First-principles data

According to WC, the (111) surface of Pt3Hg in Pm-3m (11.5 Å film) (remark: doubtful: it includes the strain energy of another functional's geometry) has a surface formation energy of 1.30 J/m².

At the r2SCAN meta-GGA level, the (001) face of Pt8Ti in #139 (film thickness 7.9 Å) (remark: doubtful: it includes the strain energy of another functional's geometry) shows a surface formation energy of 2.28 J/m².

According to PET-OMAD-S (machine-learned potential), the (11-20) face of dicesium oxide in #166 (film thickness 4.3 Å) has a surface formation energy of 0.11 J/m².

At the DFT (PBEsol) level, the (010) face of Ba2LaO6Sb in #12 (film thickness 6.1 Å) shows a surface formation energy of 1.14 J/m².

According to DFT (PBEsol), the (100) face of AsNiRh in #129 (film thickness 5.3 Å) has a surface formation energy of 1.76 J/m².

According to DFT (PBEsol), the (010) face of orthorhombic bismuth(III) fluoride (film thickness 10.8 Å) has a surface formation energy of 0.34 J/m².

According to PET-MAD-S 1.6 (machine-learned potential), the (100) surface of cubic GeTe in Fm-3m (12.0 Å film) (remark: doubtful: the cell's symmetry or starting geometry may have kept it from a lower structure) has a surface formation energy of 0.08 J/m².

According to DFT (PBE), the (110) face of MnZn in #221 (film thickness 6.2 Å) (remark: doubtful: it includes the strain energy of another functional's geometry) has a surface formation energy of 1.52 J/m².

At the rigid-ion Morse (force field) level, the (001) face of anatase-type tin(IV) oxide (film thickness 20.8 Å) shows a surface formation energy of 1.45 J/m².

According to DFT (PBE), the (100) face of marcasite-type ruthenium diarsenide (film thickness 5.4 Å) (remark: doubtful: it includes the strain energy of another functional's geometry) has a surface formation energy of 1.94 J/m².

According to PW91+U, the (110) face of chalcopyrite copper aluminium disulphide in #122 (film thickness 5.7 Å) (remark: doubtful: it includes the strain energy of another functional's geometry) has a surface formation energy of 0.56 J/m².

According to DFT (PBEsol), the (100) face of O4RuW in #65 (film thickness 13.5 Å) has a surface formation energy of 1.46 J/m².

According to r2SCAN meta-GGA, the (010) face of NbW3 in #65 (film thickness 9.0 Å) has a surface formation energy of 3.23 J/m².

At the PBE+D3 level, the (0001) face of alpha-quartz-type beryllium difluoride (film thickness 7.0 Å) (remark: doubtful: it includes the strain energy of another functional's geometry) shows a surface formation energy of 0.94 J/m².

According to DFT (PBE), the (010) surface of TiMoSi2 in P21/m (8.0 Å film) (remark: doubtful: it includes the strain energy of another functional's geometry) has a surface formation energy of 2.09 J/m².

According to DFT (PBE), the (100) surface of ZrGa3 in I4/mmm (7.7 Å film) (remark: doubtful: the cell isn't fully relaxed) has a surface formation energy of 1.45 J/m².

At the PET-OMat-S (machine-learned potential) level, the (010) face of CoNiSi2 in #26 (film thickness 17.2 Å) shows a surface formation energy of 2.89 J/m².

According to EAM (force field), the (100) face of TaW in #12 (film thickness 16.0 Å) has a surface formation energy of 2.66 J/m².

According to DFT-LDA, the (11-20) surface of MnZnSe2 in P3m1 (6.1 Å film) (remark: doubtful: it includes the strain energy of another functional's geometry) has a surface formation energy of 0.54 J/m².

At the r2SCAN meta-GGA level, the (100) face of ordered Sn0.5Ge0.5O2 in #119 (film thickness 7.8 Å) shows a surface formation energy of 0.97 J/m².

According to vdW-DF-cx, the (001) face of orthorhombic platinum monosilicide in #62 (film thickness 11.9 Å) (remark: doubtful: it includes the strain energy of another functional's geometry) has a surface formation energy of 1.96 J/m².

At the revPBE level, the (100) face of t-hafnium(IV) oxide (film thickness 5.4 Å) shows a surface formation energy of 1.53 J/m².

At the DFT (PBE) level, the (10-10) face of hexagonal cadmium(II) telluride (film thickness 16.2 Å) shows a surface formation energy of 0.18 J/m².

At the r²SCAN+D3(BJ)-ATM level, the (10-10) face of dipotassium hexafluorotitanate in #164 (film thickness 14.8 Å) (remark: doubtful: it includes the strain energy of another functional's geometry) shows a surface formation energy of 0.32 J/m².